PBEsol predicts that rhombohedral Ca4O3 (calcium oxide) (R-3m) (at 4 GPa) has an average volume per atom of 16 Å3/atom.
MACE-MPA-0 (machine-learned potential) predicts that Pt7In (Fm-3m) has an average volume per atom of 16 Å3/atom.
PET-OMat-S (machine-learned potential) gives tetragonal Ti2Rh8Zn3InGa2 (I4/mmm) an average volume per atom of 14 Å3/atom.
PBEsol predicts that orthorhombic KTlCdSnS4 (I222) has an average volume per atom of 25 Å3/atom.
PBEsol predicts that rhombohedral RbUF6 (rubidium uranium fluoride) (R-3) has an average volume per atom of 18 Å3/atom.
SevenNet-0 (machine-learned potential) predicts that ThCr2Si2-type BaRu2As2 has an average volume per atom of 22 Å3/atom.
r²SCAN+SOC predicts that cubic Ca2HgSn intermetallic (Fm-3m) has an average volume per atom of 28 Å3/atom.
MACE-MPA-0 (machine-learned potential) predicts that cubic Ba2RuCoO6 (barium ruthenium cobalt oxide) (Fm-3m) has an average volume per atom of 14 Å3/atom.
CHGNet 0.3.0 (machine-learned potential) predicts that Li2HgGeS2Se2 (Fmm2) (-2% biaxial strain in the (001) plane) has an average volume per atom of 24 Å3/atom.
EAM (force field) gives rhombohedral Ti2Mg5 intermetallic (R-3m) an average volume per atom of 21 Å3/atom.
PBEsol predicts that monoclinic In2GaB2N5 (Cm) has an average volume per atom of 10 Å3/atom.
r2SCAN gives tetragonal LaYMgAl intermetallic (P4mm) an average volume per atom of 27 Å3/atom.